Computed values

Formula  Theory  Remark  Result
the gas-phase ligand exchange ReF6 + BCl3 → ReClF5 + BCl2F  PBE0-D3(BJ)//ωB97X-D3(BJ)  not checked against measurements; strong spin-orbit coupling is left out  enthalpy of TS 1 of 2 at 298 K relative to the separated reactants, doublet surface 85.3 kJ mol⁻¹
the gas-phase ligand exchange TaH3Cp2 + AlCl3 → TaH3CpCl + AlCpCl2  r²SCAN-D4//ωB97X-D3(BJ)  not checked against measurements  TS enthalpy at 298 K relative to separated reactants (singlet pathway, step 2 of 2) 65.4 kJ mol⁻¹
exchange reaction IrHF5(g) + AlH3(g) → IrH2F4(g) + AlH2F(g)  PBE0-D3(BJ)//ωB97X-D3(BJ)  not checked against measurements; strong spin-orbit coupling is left out  enthalpy of TS 1 of 2 at 298 K relative to the separated reactants, quartet surface -271.7 kJ mol⁻¹